Compound & Symmetry & System & Functional & Electron affinity [eV] & observed \\
\hline
Na2TlPO4 & I-42m & (100) surface, 14.1 Å film & hybrid DFT (HSE06) & 2.97 & - \\
Hf2ZrTiSe8 & P2/m & sheet, 1 layer & rVV10 & 5.38 & - \\
rock-salt gallium nitride & Fm$\bar{3}$m & (110)-oriented surface, 13.4 Å thick & HSE12 & 4.06 & GaN (P63mc): electron affinity = 4.1 eV (n-type) \\
lithium fluorosulfonate & C2/m & 2D form, number of layers: 2 & r2SCAN+rVV10 & 1.50 & - \\
Ba$_{2}$CN$_{2}$Br$_{2}$ & C2/m & (010)-oriented surface, 11.5 Å thick & DFT-PBEsol & 1.53 & - \\
Ca2VO4 & Pbam & (010) surface, 9.2 Å film & DFT-PBEsol & 1.91 & - \\
SnPb$_{4}$Se$_{2}$Te$_{3}$ & Cm & (010)-oriented surface, 6.7 Å thick & DFT-PBEsol & 4.08 & - \\
CuF3 & C2/m & sheet, 1 layer & rVV10 & 8.73 & - \\
AgInSeTe & Cc & (010) surface, 4.4 Å film & WC & 3.78 & - \\
GaCsP & Immm & (100)-oriented surface, 3.8 Å thick & hybrid DFT (HSE06) & 1.76 & - \\
BaMgGe & P213 & (110) surface, 5.1 Å film & HSE12s & 1.86 & - \\
SnSiGe2 & Pmc21 & (010) surface, 14.2 Å film, hydrogen-capped & DFT-PBEsol & 3.91 & - \\
Ag$_{2}$SiSe$_{3}$ & Cmc2$_{1}$ & (010)-oriented surface, 10.8 Å thick & DFT-PBEsol & 4.33 & - \\
bismuth sulfide & R$\bar{3}$c & (0001)-oriented surface, 12.4 Å thick & DFT-PBEsol & 3.58 & - \\
PdPt$_{3}$Se$_{8}$ & R$\bar{3}$m & 2D form, 1 ML & rVV10 & 4.93 & - \\
LaO2 & C2/m & (010) surface, 10.2 Å film & DFT-PBEsol & 1.09 & - \\